We ran a search for surface states (r2SCAN+rVV10) on In7GaAs8 (space group F-43m) and found that its calculated reach of empty surface states into the gap is 0.00 eV, its calculated reach of filled surface states into the gap is 0.00 eV and its calculated part of the gap that surface states fill is 0.00 eV.
We ran optB88-vdW on 1T-HfSe2 (space group P-3m1) and found that its net magnetic moment is 0.00 μB/atom.
When the (102) surface of Nb36CrSi23 (niobium chromium silicide) (space group #25) (non-spin-polarized) is calculated with DFT (PBEsol), the surface energy is 2.55 J/m2.
We ran r2SCANh on Li5YS4 (lithium yttrium sulfide) (space group #10) and found that its calculated least direct gap is 3.52 eV, its calculated band gap with spin-orbit coupling is 3.50 eV, its density is 2.40 g/cm³ and its energy above competing phases is 17 meV/atom.
We ran HSE06 hybrid DFT on BrCl2Na3 (space group #164) and found that its strongest infrared line in HSE06 is 146 cm⁻¹, its strength of the strongest infrared line in HSE06 is 473 km/mol per formula unit, its strength per volume of all the infrared lines in HSE06 is 5.04 km/mol per Å³, its share of the strongest infrared line in the strength of all, in HSE06 is 65 % and its highest vibration at Γ, without the longitudinal shift, in HSE06 is 224 cm⁻¹.
We ran r2SCAN+rVV10 on Cs4MgF6 (cesium magnesium fluoride) (space group #167) and found that its calculated band gap is 5.96 eV.
We ran HSE06 hybrid DFT on Rb2ZnSnTe4 (rubidium zinc tin telluride) (space group #121) and found that its energy of the cheapest swap of two unlike atoms is 0.69 eV.
We ran r2SCAN meta-GGA on CuGa2AsTe2 (space group I-4m2) and found that its electronic permittivity by r2SCAN is 12.67.
When Mg3RhIn intermetallic (space group #63) is calculated with r2SCAN meta-GGA, the calculated band gap is 0.00 eV.
We ran r2SCAN meta-GGA on B2CaGeO6 (space group #148) and found that its formation energy is -2.60 eV/atom.
We ran the study of a defect (r2SCAN+rVV10, against HSE06's band edges) on interstitial H in TbSb3Te6 (space group P21/m) and found that its defect's formation energy in mid-gap, under the growth that favours it is 1.71 eV and its formation energy of interstitial H⁺ at the valence-band top is 1.42 eV.
We ran the Wannier-Mott model (on r2SCAN's masses and permittivity) on AgCd2GaS4 (space group Pmn21) and found that its binding energy of the exciton by the Wannier-Mott model is 0.053 eV and its radius of the exciton by the Wannier-Mott model is 23.8 Å.
When Ca4V2O9 (calcium vanadium oxide) (space group #165) is calculated with HSE06 hybrid DFT, the calculated band gap is 3.65 eV.
We ran r2SCAN meta-GGA on Ti2TaNb intermetallic (space group #225) and found that its density is 8.64 g/cm³, its energy above competing phases is 102 meV/atom, its cohesive energy is 5.81 eV/atom and its states at Fermi level is 1.17 per eV per atom.
When Pb4SnS5 (lead tin sulfide) (space group #166) is calculated with r2SCAN+rVV10, the net magnetic moment is 0.00 μB/atom.
When Cd3Se2S (space group Cc) is calculated with r2SCAN meta-GGA, the volume is 27.6 Å³/atom.